Calculated properties

At the rev-vdW-DF2+U+SOC level, LaAuF6 (Fm-3m) shows a N(E) within ~0.2 eV of EF of 0.904 states/eV per atom.

At the HSEsol level, CsCl-type NiMn (uniaxial [110] strain of +1.6%) shows a lowest optical phonon frequency at Γ (imaginary shown as negative) of 254.0 cm-1.

According to r²SCAN+rVV10, Mo2CrS2Se4 (P3m1, #156) (-3% equibiaxial strain in (0001)) (remark: not the ground state; doubtful) has a cell length a of 3.128 Å, a c of 20.01 Å, a mass density of 6.113 g/cm^3, a mean NN distance of 2.432 Å, a minimum first-shell coordination distance d_min of Mo of 2.496 Å and a d_max from Mo to its first coordination shell of 2.496 Å.

At the HSE12 level, Sc2PN (P4/mmm, #123) (1.5 GPa) (remark: without LO-TO splitting) shows a top zone-centre optical mode of 461 cm-1.

According to r2SCAN, BaScAl (I4/mmm, #139) has a volume of 33.0 Å³ per atom.

According to r²SCAN+D3(BJ), InPCl6 (P312, #149) (remark: without LO-TO splitting) has a top zone-centre optical mode of 341 cm-1.

According to PBEsol, TiRuV2N4 (P3m1) has a ΔHf of -0.89 eV per atom.

At the r²SCAN+rVV10 level, RbMgAsCl6 (P312, #149) shows a volume of 29.1 Å³ per atom.

At the PBEsol level, ordered Sc0.2Al0.8N (I-4m2, #119) (uniaxial [100] strain of -0.75%) shows a volume of 11.1 Å³ per atom.

At the RS-DDH+SOC level, Ruddlesden-Popper Ba2ZrO4 shows a computed band gap of 5.28 eV.

At the PET-OMat-S (machine-learned potential) level, AlB7N8 (P3m1) (-0.5% biaxial strain in the (0001) plane) shows a strain energy Es of 0.932 meV per atom and an average in-plane stress (σxx + σyy)/2 (tensile > 0) of -4.634 GPa.

At the optB88-vdW level, TiPt6Si4 (P-6m2, #187) shows a volume of 15.5 Å³ per atom.

At the PET-MAD-S 1.6 (machine-learned potential) level, ordered Si0.5Ge0.5 (P21, #4) (uniaxial [100] strain of -1%) shows a strain energy Es of 1.008 meV per atom and a uniaxial normal stress (compression negative) of -1.637 GPa.

According to r2SCAN, TaGe2 (P6222) (at 15 GPa) has a ΔV/V of -7.485 %.

At the PBEsol level, Pb4Sn2SeSTe4 (Cm, #8) shows a ΔHf of -0.39 eV per atom.

At the PBEsol level, TaRe (Pm-3m, #221) shows a ΔHf of -0.41 eV per atom.